LDA predicts that AlRhRuTi [F$\bar{4}$3m, no. 216] (remark: without LO-TO splitting) has a highest-frequency Γ mode without LO–TO splitting of 335 cm^-1. SevenNet-l3i5 (machine-learned potential) predicts that Au$_{2}$Hf [I4/mmm, no. 139] (remark: without LO-TO splitting) has a highest-frequency Γ mode without LO–TO splitting of 133 cm^-1. MACE-MPA-0 (machine-learned potential) predicts that IrLiCsCl$_{6}$ [P312, no. 149] (remark: without LO-TO splitting) has a highest-frequency Γ mode without LO–TO splitting of 323 cm^-1. PBEsol predicts that CdAuSc [P4/mmm, no. 123] (remark: without LO-TO splitting) has a highest-frequency Γ mode without LO–TO splitting of 246 cm^-1. LDA predicts that Au$_{3}$Ir [Pm$\bar{3}$m, no. 221] (remark: without LO-TO splitting) has a highest-frequency Γ mode without LO–TO splitting of 191 cm^-1. r2SCAN gives Pt$_{6}$Ni$_{2}$Co$_{3}$Rh [I4/mmm, no. 139] (remark: doubtful; without LO-TO splitting) a highest-frequency Γ mode without LO–TO splitting of 248 cm^-1. PET-OMat-S (machine-learned potential) predicts that Zr$_{4}$Sn$_{4}$CN [C2/m, no. 12] (remark: without LO-TO splitting) has a highest-frequency Γ mode without LO–TO splitting of 405 cm^-1. PET-OMat-S (machine-learned potential) gives Sn$_{2}$NiCu$_{3}$Ag$_{2}$ [Pm, no. 6] (remark: without LO-TO splitting) a highest-frequency Γ mode without LO–TO splitting of 195 cm^-1. PBEsol gives Cu$_{2}$Co$_{5}$Cr [I4/mmm, no. 139] (remark: doubtful; without LO-TO splitting) a highest-frequency Γ mode without LO–TO splitting of 268 cm^-1. PET-MAD-S 1.6 (machine-learned potential) predicts that GaAg$_{2}$In$_{6}$ [P$\bar{3}$m1, no. 164] (remark: without LO-TO splitting) has a highest-frequency Γ mode without LO–TO splitting of 133 cm^-1. PET-OMat-S (machine-learned potential) predicts that Fe2CoPd [Cmmm] (remark: without LO-TO splitting) has a highest-frequency Γ mode without LO–TO splitting of 298 cm^-1. PET-MAD-S 1.6+D3(BJ) (machine-learned potential) predicts that ordered InTe$_{0.5}$Se$_{0.5}$ [P6$_{3}$mc, no. 186] (remark: without LO-TO splitting) has a highest-frequency Γ mode without LO–TO splitting of 218 cm^-1. PBEsol gives CuAuSr$_{2}$P$_{2}$ [P$\bar{6}$m2, no. 187] (remark: without LO-TO splitting) a highest-frequency Γ mode without LO–TO splitting of 278 cm^-1. PET-OMat-S (machine-learned potential) gives MnAuS$_{2}$ [P2/c, no. 13] (remark: without LO-TO splitting) a highest-frequency Γ mode without LO–TO splitting of 369 cm^-1. PET-MAD-S 1.6 (machine-learned potential) gives Rb2AuBr7 [I4/mmm] (remark: without LO-TO splitting) a highest-frequency Γ mode without LO–TO splitting of 248 cm^-1. LDA gives Rb2NaP [P63/mmc] (remark: without LO-TO splitting) a highest-frequency Γ mode without LO–TO splitting of 180 cm^-1. SevenNet-l3i5 (machine-learned potential) predicts that Ti$_{2}$Ga$_{2}$O$_{7}$ [C2/m, no. 12] (remark: without LO-TO splitting) has a highest-frequency Γ mode without LO–TO splitting of 872 cm^-1. PET-OMat-S (machine-learned potential) gives Na$_{2}$Ba$_{2}$Te$_{2}$Se [C2/m, no. 12] (remark: without LO-TO splitting) a highest-frequency Γ mode without LO–TO splitting of 209 cm^-1. PET-OMAD-S (machine-learned potential) predicts that Al2LaSi2 [P4/mmm] (remark: without LO-TO splitting) has a highest-frequency Γ mode without LO–TO splitting of 413 cm^-1. PET-MAD-S 1.6 (machine-learned potential) predicts that Ga$_{2}$CuSbSe$_{2}$ [I$\bar{4}$m2, no. 119] (remark: without LO-TO splitting) has a highest-frequency Γ mode without LO–TO splitting of 237 cm^-1. HSE06 predicts that Ag$_{4}$TiMg [Cmmm, no. 65] (remark: without LO-TO splitting) has a highest-frequency Γ mode without LO–TO splitting of 248 cm^-1. PBEsol gives CuCoTi$_{2}$ [P4/mmm, no. 123] (remark: without LO-TO splitting) a highest-frequency Γ mode without LO–TO splitting of 270 cm^-1. PET-MAD-S 1.6+D3(BJ) (machine-learned potential) gives C$_{52}$H$_{46}$O$_{4}$ [P$\bar{1}$, no. 2] (under 2 GPa) (remark: without LO-TO splitting) a highest-frequency Γ mode without LO–TO splitting of 3301 cm^-1. PBEsol predicts that MgPbHg2Te4 [I-42m, tetragonal] (remark: without LO-TO splitting) has a highest-frequency Γ mode without LO–TO splitting of 244 cm^-1. PBEsol predicts that Cu$_{4}$Ni$_{3}$Rh [I4/mmm, no. 139] (remark: without LO-TO splitting) has a highest-frequency Γ mode without LO–TO splitting of 283 cm^-1. SOGGA gives BaSrPt [P4/nmm] (remark: without LO-TO splitting) a highest-frequency Γ mode without LO–TO splitting of 156 cm^-1. PBEsol gives Al$_{2}$CuInO$_{4}$ [P$\bar{6}$m2, no. 187] (-2.25% [11$\bar{2}$0] uniaxial strain, lateral dimensions fixed) (remark: without LO-TO splitting) a highest-frequency Γ mode without LO–TO splitting of 802 cm^-1. PET-MAD-S 1.6 (machine-learned potential) predicts that Pb2CdSnTe4 [Cmmm] (remark: without LO-TO splitting) has a highest-frequency Γ mode without LO–TO splitting of 120 cm^-1. PBEsol predicts that Mn4AuC2As [P-6m2] (remark: without LO-TO splitting) has a highest-frequency Γ mode without LO–TO splitting of 635 cm^-1. HSE06+D3(BJ) predicts that SbS$_{2}$H [R3m, no. 160] (remark: without LO-TO splitting) has a highest-frequency Γ mode without LO–TO splitting of 826 cm^-1. r2SCAN gives AuAgCs$_{2}$S$_{2}$ [P$\bar{6}$m2, no. 187] (remark: without LO-TO splitting) a highest-frequency Γ mode without LO–TO splitting of 201 cm^-1. rVV10 predicts that OsO$_{2}$F$_{4}$ [P6$_{1}$, no. 169] ((0001) plane strained biaxially by +1.5%, remaining dimensions unchanged) (remark: without LO-TO splitting) has a highest-frequency Γ mode without LO–TO splitting of 956 cm^-1.